Calculated properties

| Compound | Space group | Case | Functional | Remark | Result | experiment |
|---|---|---|---|---|---|---|
| rhombohedral Li₂Lu₂Pd₂SiGe | R3m | 1:1 superlattice | GGA-PBEsol | - | modulus of rigidity (Hill average) 47.95 GPa; Hill-averaged Young's modulus 125.1 GPa; Poisson's ratio (Voigt–Reuss–Hill average) 0.304; vL (polycrystal) 4.376 km/s; polycrystalline shear wave velocity 2.320 km/s; Debye characteristic temperature from elastic data 307.8 K | - |
| SiS2 | - | sheet, two layers, turned 180°, S over a deeper S | PET-OMat-S+D3(BJ) (machine-learned potential) | - | interlayer binding energy of the bilayer 0.315 J m⁻² | - |
| rocksalt HfN | - | - | HSE | - | calculated band gap Eg 0.00 eV | band gap = 0 eV (a metal, no gap) |
| monoclinic BaN₂ | C2/c | - | r²SCAN | - | average distance d_avg from Ba to the 10 nearest atoms 2.913 Å | - |
| CuAl2-type Ta₂Ni | - | - | SCAN+rVV10 | - | E_f -0.25 eV/atom | - |
| tetragonal MgIr₂CoC | P4/mmm | - | HSE03 | - | calculated band gap Eg 0.00 eV | - |
| orthorhombic ScRuGa | Imma | - | MS-PBEl | - | calculated band gap Eg 0.00 eV | - |
| tetragonal Zr₂Si | I4/mcm | - | LDA | doubtful: it includes the strain energy of another functional's geometry | E_f -0.82 eV/atom | formation enthalpy = -208.5 kJ/mol, or -0.7203 eV/atom (tetragonal) |